Calculated properties

When rhombohedral MgHgSe2 in R3m, no. 160 is calculated with optB88-vdW (remark: doubtful: it includes the strain energy of another functional's geometry), the ΔE_f is -0.72 eV/atom.
We ran RPA@r2SCAN on tetragonal Nb2CuGe in P4/mmm, no. 123 and found that its ΔE_f is -0.19 eV/atom.
We ran DFT-PBEsol on rhombohedral Eu3MgSe2Te2 in R3m, no. 160 and found that its ΔE_f is -1.64 eV/atom.
When orthorhombic SrSc2O4 in Cmcm, no. 63 is calculated with r2SCAN+D3(BJ)-ATM (remark: doubtful: it includes the strain energy of another functional's geometry), the ΔE_f is -3.68 eV/atom.
When monoclinic CsLiHfBr4Cl2 in C2, no. 5 is calculated with DFT-PBEsol, the ΔE_f is -1.79 eV/atom.
When tetragonal Zr2TaIn in P4/mmm, no. 123 is calculated with DFT (LDA), the ΔE_f is -0.19 eV/atom.
We ran DFT (r2SCAN) on trigonal MgZn3S3Se in P3m1, no. 156 and found that its ΔE_f is -1.11 eV/atom.
We ran DFT-PBEsol on trigonal PtPbSbO6 in P312, no. 149 and found that its ΔE_f is -1.05 eV/atom.
When KYSeS in C2/m is calculated with DFT-PBEsol (remark: doubtful: it relaxed to a cell whose proportions differ from the given one's by over 8%), the ΔE_f is -1.82 eV/atom.
We ran hybrid DFT (HSE06) on BaPdAg2 in R-3m and found that its ΔE_f is -0.31 eV/atom.
When hexagonal Mo2GeN in P63/mmc, no. 194 is calculated with TM, the ΔE_f is -0.16 eV/atom.
We ran MACE-MPA-0+D3(BJ) (machine-learned potential) on HfGeO4 in I41/amd and found that its ΔE_f is -2.83 eV/atom.